DFT results

GGA-PBEsol gives Ta₂Nb₆Co [Immm] a density of electronic states g(E) within roughly 0.4 eV on either side of the Fermi level of 0.989 states/eV per atom and an excess enthalpy over a mechanical mixture of I4/mmm Ta₈Co and I4/mmm Nb₈Co of 8.797 meV atom⁻¹.
optB88-vdW predicts that a Sn-on-Pt substitution in L1₁-ordered PtCu (Sn doping level: 25%) has a density of electronic states g(E) within roughly 0.4 eV on either side of the Fermi level of 0.348 states/eV per atom.
r²SCAN gives TiTa₂W₃ [P4/mmm] an a of 3.217 Å and a unit-cell parameter c of 9.579 Å.
GGA-PBEsol gives Ag8Al7Sn [Cm] (far pair) a density of electronic states g(E) within roughly 0.4 eV on either side of the Fermi level of 0.292 states/eV per atom.
SOGGA predicts that a (100)-oriented EuSnF₇ surface [P2₁] (slab thickness = 11.8 Å) has a maximum site-projected spin moment of 5.950 μ_B.
PET-OMat-S (machine-learned potential) predicts that Ta₃V₂Ni [Cmmm] has a cell volume per atom of 15.4 A^3/atom.
HSE12s predicts that a neutral La-on-Ba antisite defect in Ba₂LaRuO₆ [R-3] (30-atom supercell) (remark: not the ground state; doubtful) has a theoretical widest DOS gap near the Fermi level E_F of 1.103 eV.
r²SCAN gives a Pt-on-Si substitution in ditantalum silicide [I4/mcm] (1/8 substitution) a density of electronic states g(E) within roughly 0.4 eV on either side of the Fermi level of 0.546 states/eV per atom.
GGA-PBEsol predicts that Co₃Pd₂Ni₃ [P3m1] has a density of electronic states g(E) within roughly 0.4 eV on either side of the Fermi level of 1.175 states/eV per atom, a spin polarisation of the electronic states near the Fermi level of -67.61 %, a G_Hill of 87.29 GPa, an E_VRH of 231.4 GPa, an elastic constant C11 of 358.7 GPa and an elastic constant C12 of 170.1 GPa.
HSE gives a neutral Ga-on-Rh antisite (5-fold site) in Sr2Rh3CuGa4 [P-4m2] (30-atom cell) a density of electronic states g(E) within roughly 0.4 eV on either side of the Fermi level of 0.411 states/eV per atom.
GGA-PBEsol predicts that neutral Cu in an interstitial position in fluorite uranium(IV) oxide (24-atom supercell) has a total magnetization of the cell of 15 μ_B and a maximum site-projected spin moment of 1.900 μ_B.
GGA-PBEsol gives a (10-10)-oriented Mn₃Cu₄Ge₂ surface [P-62m] (slab thickness = 17.9 Å) a work function φ of 4.38 eV.
r²SCAN gives a (001)-oriented FeCoNi₃ surface [Cmcm] (slab thickness = 6.9 Å) a density of electronic states g(E) within roughly 0.2 eV on either side of the Fermi level of 0.708 states/eV per atom, a spin polarisation of the electronic states near the Fermi level of -61.63 % and a maximum site-projected spin moment of 3.264 μ_B.
r2SCAN+SOC gives Ge substituting for Ga in LaY2Ga6 [P-31m] (1 in 18) (remark: doubtful: it includes the strain energy of another functional's geometry) a ΔE_sub of -0.11 eV.
r²SCAN predicts that a (11-20)-oriented InGa₄N₂As₃ surface [R3m] (slab thickness = 3.7 Å) has a mean nearest-neighbour distance of 2.155 Å, a film thickness measured between the outermost atomic centers of 3.165 Å and a smallest interatomic separation of 1.857 Å.
HSE predicts that Hf substituting for Ru in RuAl2 [I4/mmm] (1 in 9) (remark: doubtful: the moment doesn't fit the electron count, so bands are partly filled on this k-mesh) has a theoretical energy gap between occupied and unoccupied states of 0.000 eV, a total magnetization of the cell of 3.499 μ_B and a maximum site-projected spin moment of 1.025 μ_B.
HSE gives InCrS3 [Cmc21] a theoretical energy band gap of 1.67 eV.
LDA gives a neutral Mg vacancy in MgZnO₂ [Pmc2₁] (32-atom supercell) a theoretical widest DOS gap near the Fermi level E_F of 2.170 eV and a theoretical energy gap between occupied and unoccupied states of 0.000 eV. In experiments on Mg0.5Zn0.5O (alloy), the band gap is 4.5 eV (film, metastable solid solution).
PBEsol+DMFT predicts that a (110)-oriented Ni₅Cu surface [P4/mmm] (slab thickness = 5.2 Å) has a theoretical energy band gap of 0.00 eV.
AM05 predicts that a neutral Mn-on-Ge antisite defect in Mn₆BGe₂ [P31m] (27-atom cell, chemical potentials of the pure elements) (remark: doubtful: it includes the strain energy of another functional's geometry) has a ΔE_f of 2.75 eV.
r2SCAN+SOC gives a Cu-on-Rh substitution in TaRh₂Zn [I4/mmm] (1/16 substitution) a density of electronic states g(E) within roughly 0.4 eV on either side of the Fermi level of 0.367 states/eV per atom.
r2SCAN50 predicts that SrCaMg₄As₂P₂ [Cmmm] (remark: doubtful: it includes the strain energy of another functional's geometry) has an excess enthalpy over a mechanical mixture of Cmmm SrMg₂AsP and Cmmm CaMg₂AsP of 1.376 meV atom⁻¹.
r²SCAN gives a neutral Se interstitial in Cu3AsSe4 [Pmn21] (32-atom cell, from the pure elements) a ΔE_f of 1.69 eV.
r²SCAN gives InAlGa₃P₃As₂ [Cm] a cell volume per atom of 22.3 A^3/atom.
GGA-PBEsol predicts that a neutral Ag vacancy in Sr2AgGe2 [C2/m] (30-atom cell) has a density of electronic states g(E) within roughly 0.4 eV on either side of the Fermi level of 0.452 states/eV per atom.
AM05 predicts that the (010) surface of PdZn5 [Cmmm] (11.5 Å film) has a work function φ of 3.33 eV.
rVV10 predicts that a sheet of ZrTeS4 [P2/m] (3 layers) has a theoretical E_g (direct) of 1.196 eV.
r²SCAN gives RbPd2F5 [Imma] a density of electronic states g(E) within roughly 0.4 eV on either side of the Fermi level of 0.521 states/eV per atom.
SevenNet-l3i5 (machine-learned potential) gives CoPt2Ni [P4/mmm] a cell volume per atom of 13.3 A^3/atom.
r²SCAN gives Ru₃RhAl₄ [P4/mmm] an a of 2.978 Å, a unit-cell parameter c of 11.94 Å, a ρ_calc of 8.062 g/cm^3, a mean nearest-neighbour distance of 2.572 Å and a smallest interatomic separation of 2.560 Å.
HSE predicts that a (100)-oriented Hf₄NiGe surface [I422] (slab thickness = 12.9 Å) has a density of electronic states g(E) within roughly 0.2 eV on either side of the Fermi level of 0.723 states/eV per atom.
r²SCAN predicts that an In-on-Ir substitution in A15 Cr₃Ir (1/8 substitution) has a ΔE_sub of 1.89 eV.